DFT results

Compound	Case	Method	DOS within ~0.2 eV of EF [states/eV per atom]	Spin polarisation in the vicinity of the Fermi level [%]	Maximum atom-resolved spin moment [Bohr magnetons]
beta-U2N3(0001) surface	thickness t = 5.7 Å	DFT (r2SCAN)	0.980	100	1.276